First-principles data

With r2SCAN+rVV10, we obtain for a-Si:H (33 at.% H, ρ = 1.836 g/cm³) (remark: a learned potential made the glass; the alloy has partly unmixed) a minimum thermal conductivity at room temperature (Cahill-Pohl model) of 0.96 W/(m·K), a Cahill minimum lattice thermal conductivity κ_min at high temperature of 1.1 W/(m·K), a vL of 6.02 km/s and a transverse acoustic velocity of 3.57 km/s.